Calculated properties

Formula; Method; Remark; Minimum Pt distance at the step's foot [Å]; Bader charge at the foot of the step [e]; Hirshfeld spin moment, absolute value, at the step's foot [Bohr magnetons]
a single Hf adatom at a close-packed step of Pt(100); r2SCAN+rVV10; the adatom is metastable, as it's lower once it enters or rearranges the surface; 2.56; 1.81; 0.00